First-principles data

The (Ba(Hf)–Ba(Hf)) defect complex in monoclinic hafnium oxide [P21/c, monoclinic] (charge -1, spin 1/2, about C1 symmetry, nucleus: O with 1 O at 2.01 Å, 2 Hf at 2.01 to 2.32 Å and 2 Ba at 2.45 to 2.57 Å, part of the defect and with the most spin) was studied in PBEsol on HSE06 geometries (remark: this charge is never the stable one), where its isotropic ¹⁷O hyperfine coupling a equals -49.4 MHz, its axial ¹⁷O hyperfine coupling b (A∥ = a + 2b) equals -77.0 MHz, its quadrupole coupling eQVzz/h of ¹⁷O equals -7.02 MHz and its net spin on the atom (in its Voronoi cell) equals 0.485 electrons.
Within DD-PBE0 on HSE06 geometries, the (Y(Zr)–F(O)) defect complex in monoclinic zirconia [P21/c, monoclinic] (charge -1, spin 1/2, on the O site with 3 Zr at a mean 2.09 Å, about C1 symmetry, nucleus: O with 4 Zr at 2.14 to 2.30 Å, 2.14 Å from the atom with the most spin) is found to have an isotropic ¹⁷O hyperfine coupling a of 0.19 MHz, an axial ¹⁷O hyperfine coupling b (A∥ = a + 2b) of -6.51 MHz, a quadrupole coupling eQVzz/h of ¹⁷O of 0.34 MHz and a net spin on the atom (in its Voronoi cell) of 0.076 electrons.
Within HSE06 hybrid DFT, Ir(i) in α-alumina (charge -2, spin 1/2, about C1 symmetry, nucleus: O with 4 Al at 1.88 to 2.02 Å, 2.51 Å from the atom with the most spin) (remark: a lower, rearranged state exists) is found to have an isotropic ¹⁷O hyperfine coupling a of -125 MHz, an axial ¹⁷O hyperfine coupling b (A∥ = a + 2b) of -13.7 MHz, a quadrupole coupling eQVzz/h of ¹⁷O of 1.79 MHz, a field-gradient asymmetry η of 0.13, a net spin on the atom (in its Voronoi cell) of 0.108 electrons and a net s spin on the atom (in its PAW sphere) of 0.014 electrons.